Computed values

At the r2SCAN+rVV10 level, NiFeP (No. 129) shows a density ρ of 7.15 g/cm³, a decomposition energy (negative if stable) of 33 meV atom⁻¹, a crystal binding energy relative to isolated atoms of 4.88 eV atom⁻¹ and a total DOS at the Fermi energy of 0.30 per eV per atom.
According to DFT (r2SCAN), Bi₄Ba₄O₁₁ (No. 2) has a density ρ of 7.74 g/cm³, a decomposition energy (negative if stable) of 57 meV atom⁻¹ and a crystal binding energy relative to isolated atoms of 4.54 eV atom⁻¹.
According to r2SCAN+rVV10, ordered Mg₀.₂₅Zn₀.₇₅Te (No. 121) has a density ρ of 5.16 g/cm³, a decomposition energy (negative if stable) of 14 meV atom⁻¹ and a crystal binding energy relative to isolated atoms of 2.75 eV atom⁻¹.
At the r2SCAN+rVV10 level, Sn₂AcBr₇ (No. 31) shows a density ρ of 5.18 g/cm³, a decomposition energy (negative if stable) of 35 meV atom⁻¹ and a crystal binding energy relative to isolated atoms of 3.54 eV atom⁻¹.
When NaO2 (Pnnm) is measured, the density is 2.25 g/cm³ (marcasite type (III), below -77 C). At the r2SCAN+rVV10 level, NaO₂ (No. 58) shows a density ρ of 2.37 g/cm³, a decomposition energy (negative if stable) of -40 meV atom⁻¹ and a crystal binding energy relative to isolated atoms of 3.17 eV atom⁻¹.
At the DFT (r2SCAN) level, NaFeF3 (Pnma) shows a density ρ of 3.75 g/cm³, a decomposition energy (negative if stable) of 23 meV atom⁻¹ and a crystal binding energy relative to isolated atoms of 4.30 eV atom⁻¹.
At the DFT (r2SCAN) level, Hg₈PdMn (No. 221) shows a density ρ of 11.61 g/cm³, a crystal binding energy relative to isolated atoms of 1.16 eV atom⁻¹ and a total DOS at the Fermi energy of 0.28 per eV per atom.
According to rev-vdW-DF2, Au₂SrBr₈ (No. 12) has a density ρ of 5.11 g/cm³ and a total DOS at the Fermi energy of 0.294 per eV per atom.